Simulation summary

PBE0 run on Li2TaNbO6 (R3) finished: theoretical band gap = 5.74 eV
DFT-PBE run on Be2ZnCd3Te6 (P1) (remark: doubtful: it includes the strain energy of another functional's geometry) finished: heat of formation = -0.39 eV/atom
DFT-r2SCAN run on β-Sn3N4 (P63/m) finished: theoretical lowest direct band-gap energy E_dir = 0.528 eV [experiment: Sn3N4 (γ, spinel, Fd-3m): band gap = 1.55 eV]
DFT-PBE run on Re3Ir (I4/mmm), (100) slab, 7.7 Å slab (remark: doubtful: it includes the strain energy of another functional's geometry) finished: specific surface energy = 3.71 J/m²
DFT-PBEsol run on ordered Si0.5Ge0.5 (P3m1), neutral interstitial hydrogen (H_i), 32-site supercell, μ_Ge at the Ge-rich limit finished: formation energy = 1.46 eV
MACE-MPA-0 (machine-learned potential) run on Ti4Al2CN (P-3m1), (10-10) slab, 13.1 Å slab finished: specific surface energy = 2.55 J/m²
DFT-PBEsol run on Sn2Si3GeN8 (Pm), antimony atom occupying a tin lattice site (Sb_Sn) (site 1 of 2), site fraction 1/4 (remark: doubtful: the moment doesn't fit the electron count, so bands are partly filled on this k-mesh) finished: total spin magnetic moment of the cell = 0.875 μB, highest spin magnetic moment among all atomic sites = 0.175 μB
SevenNet-l3i5 (machine-learned potential) run on LiCrPBr (P3m1) finished: elastic stiffness c44 = 15.01 GPa, ν (Hill average) = 0.277, longitudinal wave speed cL in a polycrystal = 4.337 km s⁻¹, polycrystalline transverse sound velocity = 2.409 km s⁻¹, Debye characteristic temperature from elastic data = 300.8 K
DFT (LDA) run on NaAlSi (P4/nmm) finished: electronic density of states near the Fermi level (within about 0.4 eV) = 0.146 states/eV per atom
DFT-r2SCAN run on γ-Mg2SiO4, neutral silicon vacancy defect (Vac_Si), calculated in a cell of 28 atoms finished: mean radial displacement of the defect's first coordination shell (positive outward) = 0.660 angstrom, maximum displacement of a host atom from its unrelaxed position = 0.701 angstrom
HSE06@PBE run on CuPt-ordered InP0.5As0.5, (11-20) slab, 6.3 Å slab finished: theoretical band gap = 1.00 eV
PET-MAD-S 1.6 (machine-learned potential) run on Nb6InPb (Pm-3) finished: average volume per atom = 19.0 Å3/atom